Simulation summary

Crystal	Symmetry	System	Functional	Remark	Result
CrTi₂VN₄	I-4m2	hydrogen interstitial defect	DFT (r2SCAN)	-	single-atom hydrogen binding energy in the host -2.28 eV; volume change on inserting one H atom 4.6 Å3; H-induced change in net cell magnetic moment (one atom added) 0.14 Bohr magnetons
Sm₆Ni₁₆Si₇	Fm-3m	hydrogen interstitial defect	DFT (r2SCAN)	4f moments left out	single-atom hydrogen binding energy in the host 1.36 eV; volume change on inserting one H atom 0.3 Å3; H-induced change in net cell magnetic moment (one atom added) -6.87 Bohr magnetons
SrNi3Rh3As4	P-6m2	interstitial H	DFT-LDA	-	single-atom hydrogen binding energy in the host -0.56 eV; volume change on inserting one H atom 4.0 Å3; H-induced change in net cell magnetic moment (one atom added) 0.00 Bohr magnetons
Ca6Cu22Ga	Fm-3m	interstitial H	DFT (r2SCAN)	in a cell of 29 atoms	single-atom hydrogen binding energy in the host 1.06 eV; volume change on inserting one H atom -5.2 Å3
Ti₉Nb₉Zn₁₇Ga₃₇	Immm	hydrogen interstitial defect	DFT (r2SCAN)	-	single-atom hydrogen binding energy in the host -1.27 eV; volume change on inserting one H atom 5.3 Å3; H-induced change in net cell magnetic moment (one atom added) 0.00 Bohr magnetons
KAu₄In₆	P-6m2	hydrogen interstitial defect	DFT (r2SCAN)	in a cell of 22 atoms	single-atom hydrogen binding energy in the host -0.57 eV; volume change on inserting one H atom 7.1 Å3
LiAl₃SiB₂O₁₀	P2₁	hydrogen interstitial defect	DFT (r2SCAN)	-	single-atom hydrogen binding energy in the host -3.95 eV; volume change on inserting one H atom 3.4 Å3; H-induced change in net cell magnetic moment (one atom added) 1 Bohr magnetons
Pd2InGa	P4/mmm	interstitial H	DFT (r2SCAN)	-	single-atom hydrogen binding energy in the host -0.99 eV; volume change on inserting one H atom 6.1 Å3; H-induced change in net cell magnetic moment (one atom added) 0.00 Bohr magnetons
CoRuP₂	P2₁	hydrogen interstitial defect	DFT (r2SCAN)	-	single-atom hydrogen binding energy in the host -1.08 eV; volume change on inserting one H atom 2.8 Å3; H-induced change in net cell magnetic moment (one atom added) 0.00 Bohr magnetons
Sc3PdCu	P4/nmm	interstitial H	DFT (r2SCAN)	in a cell of 40 atoms	single-atom hydrogen binding energy in the host 1.08 eV; volume change on inserting one H atom 2.0 Å3
LaTaO4	C2/c	interstitial H	DFT (r2SCAN)	-	single-atom hydrogen binding energy in the host -1.88 eV; volume change on inserting one H atom 2.4 Å3; H-induced change in net cell magnetic moment (one atom added) 1 Bohr magnetons
Ta₅C₄N	P6₃/mmc	hydrogen interstitial defect	DFT (r2SCAN)	-	single-atom hydrogen binding energy in the host -1.73 eV; volume change on inserting one H atom 2.5 Å3; H-induced change in net cell magnetic moment (one atom added) 0.00 Bohr magnetons
ScIn₂Te₄	Cmmm	hydrogen interstitial defect	DFT (r2SCAN)	-	single-atom hydrogen binding energy in the host -0.43 eV; volume change on inserting one H atom 9.3 Å3; H-induced change in net cell magnetic moment (one atom added) 0.00 Bohr magnetons
Y₃Co₈Ge	P6₃/mmc	hydrogen interstitial defect	DFT (r2SCAN)	-	single-atom hydrogen binding energy in the host 0.34 eV; volume change on inserting one H atom 6.1 Å3; H-induced change in net cell magnetic moment (one atom added) 0.82 Bohr magnetons; decrease in total magnetic moment on adding one H atom -0.82 Bohr magnetons
Y6Zr21C26	Fm-3m	interstitial H	DFT (PBEsol)	-	single-atom hydrogen binding energy in the host 1.51 eV; volume change on inserting one H atom -0.2 Å3; H-induced change in net cell magnetic moment (one atom added) -0.84 Bohr magnetons
Ir₈Zn₄GaSi₃	I4/mmm	hydrogen interstitial defect	DFT (r2SCAN)	-	single-atom hydrogen binding energy in the host -1.47 eV; volume change on inserting one H atom 4.7 Å3; H-induced change in net cell magnetic moment (one atom added) 0.00 Bohr magnetons
Os₃IrAl₅Si	P4mm	hydrogen interstitial defect	DFT (PBEsol)	-	single-atom hydrogen binding energy in the host -0.48 eV; volume change on inserting one H atom 4.2 Å3; H-induced change in net cell magnetic moment (one atom added) 0.00 Bohr magnetons
Fe4AlSi3	P4/mmm	interstitial H	DFT (r2SCAN)	-	single-atom hydrogen binding energy in the host -1.03 eV; volume change on inserting one H atom 2.9 Å3; H-induced change in net cell magnetic moment (one atom added) 0.00 Bohr magnetons
Pt2B	Pnnm	interstitial H	DFT (r2SCAN)	-	single-atom hydrogen binding energy in the host -0.43 eV; volume change on inserting one H atom 3.0 Å3; H-induced change in net cell magnetic moment (one atom added) 0.00 Bohr magnetons
Ni3Zn	Pm-3m	interstitial H	DFT (r2SCAN)	-	single-atom hydrogen binding energy in the host 0.38 eV; volume change on inserting one H atom 1.8 Å3; H-induced change in net cell magnetic moment (one atom added) -0.41 Bohr magnetons; decrease in total magnetic moment on adding one H atom 0.41 Bohr magnetons
Ta₃VC₄	Pm-3m	hydrogen interstitial defect	DFT (PBEsol)	-	single-atom hydrogen binding energy in the host -1.40 eV; volume change on inserting one H atom 3.6 Å3; H-induced change in net cell magnetic moment (one atom added) 0.00 Bohr magnetons
LiSb₂Te₂	Cm	hydrogen interstitial defect	r2SCAN+rVV10	may include the filling of a band	single-atom hydrogen binding energy in the host -0.70 eV
TiMnFeCo	F-43m	hydrogen interstitial defect	DFT (r2SCAN)	-	single-atom hydrogen binding energy in the host 0.20 eV; volume change on inserting one H atom 3.5 Å3; H-induced change in net cell magnetic moment (one atom added) 0.36 Bohr magnetons; decrease in total magnetic moment on adding one H atom -0.36 Bohr magnetons
Sc2V3C4	I4/m	interstitial H	DFT (r2SCAN)	-	single-atom hydrogen binding energy in the host 1.29 eV; volume change on inserting one H atom -0.5 Å3; H-induced change in net cell magnetic moment (one atom added) 0.00 Bohr magnetons
hexagonal Laves phase Mn2Co3Ge	P63/mmc	interstitial H	DFT (r2SCAN)	-	single-atom hydrogen binding energy in the host -0.17 eV; volume change on inserting one H atom 2.6 Å3; H-induced change in net cell magnetic moment (one atom added) -0.54 Bohr magnetons; decrease in total magnetic moment on adding one H atom 0.54 Bohr magnetons
Li₂MgZnSb₂	P-4m2	hydrogen interstitial defect	r2SCAN+rVV10	-	single-atom hydrogen binding energy in the host -1.28 eV; volume change on inserting one H atom 12.3 Å3; H-induced change in net cell magnetic moment (one atom added) 0.00 Bohr magnetons
Li₃Ca₃Nd₃Mg₁₇Zn₃	R3m	hydrogen interstitial defect	DFT (r2SCAN)	in a cell of 29 atoms	single-atom hydrogen binding energy in the host 1.04 eV; volume change on inserting one H atom -0.2 Å3
zinc-blende BP	F-43m	hydrogen interstitial defect	r2SCAN+rVV10	may include the filling of a band	single-atom hydrogen binding energy in the host -2.52 eV
IrIn₃	Pnma	hydrogen interstitial defect	DFT (r2SCAN)	-	single-atom hydrogen binding energy in the host -0.38 eV; volume change on inserting one H atom 5.3 Å3; H-induced change in net cell magnetic moment (one atom added) 0.00 Bohr magnetons
Ir₂Ga₂Ge	Pbcn	hydrogen interstitial defect	DFT (r2SCAN)	-	single-atom hydrogen binding energy in the host -0.75 eV; volume change on inserting one H atom 3.6 Å3; H-induced change in net cell magnetic moment (one atom added) 0.00 Bohr magnetons
Sr₃Sc₄O₉	R3	hydrogen interstitial defect	DFT (r2SCAN)	-	single-atom hydrogen binding energy in the host -1.71 eV; volume change on inserting one H atom 5.0 Å3; H-induced change in net cell magnetic moment (one atom added) 1 Bohr magnetons
Zr₄C₃	C2/m	hydrogen interstitial defect	DFT (r2SCAN)	-	single-atom hydrogen binding energy in the host 0.85 eV; volume change on inserting one H atom -0.5 Å3; H-induced change in net cell magnetic moment (one atom added) 0.00 Bohr magnetons